Measurements on Ag2O (Pn-3m) find a density of 7.14 g/cm³ (298 K) and a cohesive energy of 849.32 kJ/mol (298 K). GGA-PBE gives tetragonal Ag₂O (I4₁/amd, #141) a density of 8.10 g/cm³, an energy above competing phases of 129 meV/atom, a cohesive energy of 2.69 eV/atom and a states at Fermi level of 0.29 per eV per atom.